DFT results

Task: estimate the HSE06@PBE result for CsSrBr₃ (Pnma).
Answer: calculated direct band gap 5.881 eV

Task: estimate the PW91 result for the (010) In₂GaAl₂As₅ surface (Cm) (4.1 Å thick film).
Answer: calculated direct band gap 1.917 eV

Q: What does SevenNet-0 (machine-learned potential) give for the (11-20) surface of NaCrSe2 (R-3m) (3.8 Å film)?
A: The surface energy γ is 0.32 J/m².

Q: What does PBEsol give for a (11-20) film of ZrB2 (about 8 Å thick, with Hf for the outermost Zr)?
A: The mean density of states in a window of roughly ±0.2 eV centred on EF is 0.449 states/eV per atom.

Task: estimate the PBE result for the (112̄0) MgSnSTe surface (R3m) (18.3 Å thick film).
Answer: VBM depth below vacuum 4.13 eV

Q: What does HSE06@PBE give for the (112̄0) ilmenite-type LiTaO₃ surface (10.5 Å thick film)?
A: The CBM depth below vacuum is 2.35 eV.

Task: estimate the LDA (VWN) result for As substituting for Se (site 4 of 4) in TiPt2S2Se4 (P3m1) (25% As).
Answer: mean density of states in a window of roughly ±0.4 eV centred on EF 0.442 states/eV per atom

Task: estimate the PBEsol result for a Bi atom occupying a Mo lattice site (Bi_Mo) in LiMoC₂ (R3̄m) (site fraction 1/7).
Answer: mean density of states in a window of roughly ±0.4 eV centred on EF 0.467 states/eV per atom